DFT results

We ran PBEsol on Cu₆SnMoSe₄S₄ (#44) (remark: without LO-TO splitting) and found that its top optical phonon is 429 cm-1.
We ran PET-MAD-S 1.6 (machine-learned potential) on Pb₄MgS₅ (#166) (remark: without LO-TO splitting) and found that its top optical phonon is 303 cm-1.
We ran r2SCAN+rVV10 on SnSe (#156) (biaxial ε∥ = +2.4%, (0001) plane) (remark: without LO-TO splitting) and found that its top optical phonon is 189 cm-1.
We ran PBEsol on LiCaP (P4/nmm) (remark: without LO-TO splitting) and found that its top optical phonon is 437 cm-1.
When CaRu₂Al₃ (#123) is calculated with PBEsol (remark: without LO-TO splitting), the top optical phonon is 374 cm-1.
We ran optB88-vdW on LiZn₂ScO₄ (#121) (remark: without LO-TO splitting) and found that its top optical phonon is 602 cm-1.
When Ga₂AlAs₃ (#156) is calculated with r2SCAN (remark: without LO-TO splitting), the top optical phonon is 383 cm-1.
We ran PET-MAD-S 1.6 (machine-learned potential) on Mg4Al (I4/m) (remark: without LO-TO splitting) and found that its top optical phonon is 265 cm-1.